Formula & Space group & Case & Method & Remark & Electron affinity [eV] \\
\hline
AgCuS & No. 63 & (010)-oriented surface, 13.4-Å-thick slab & DFT-LDA & - & 4.84 \\
WTe$_2$ & - & neutral Te vacancy in a sheet, 36-atom simulation cell & HSE06 hybrid DFT & doubtful & 3.61 \\